First-principles data

DFT (r2SCAN) gives Ni at the Σ11 (113)[1-10] symmetric tilt grain boundary in bcc Mo (most stable interstitial site, one solute atom per 0.99 nm²) (remark: this method missed its lab check) a segregation energy from a substitutional site in bulk Mo (negative if bound) of -1.16 eV.